Ca4TiN4 [P-1] | r²SCAN+rVV10 | E_form -1.41 eV atom⁻¹
ordered Li2Mg0.5Hg0.5 [P-3m1, #164], (10-13) face | r²SCAN | work function φ 3.04 eV
Ti3SnO8 [P2/m, #10], (2 0 -1) face | r²SCAN | adsorption energy of the undissociated H2 molecule with the r²SCAN meta-GGA -0.22 eV
forsterite (Mg2SiO4) [Pnma] | HSEsol | computed VBM–CBM gap 6.71 eV; vs measured: band gap 8.7 eV (forsterite, 300 K, normal-incidence specular reflectance)
Zr2Ta3Si4 [P2_1/c, #14] | r²SCAN | net magnetization 0.00 μB/atom
Pt [Fm-3m] | r²SCAN | bulk elastic modulus 272 GPa; vs measured: bulk modulus 278 GPa (compressibility)
HoRh4Si2 [Pnma, #62], (1 0 2) face | r²SCAN | surface energy 1.89 J/m2
cubic barium metastannate [Pm-3m, #221] | r²SCAN | ρ_calc 7.16 g/cc | energy relative to competing phases -36 meV atom⁻¹ | cohesive energy of the solid 5.23 eV atom⁻¹; vs measured: density 7.24 g/cm³ (cubic, 298 K)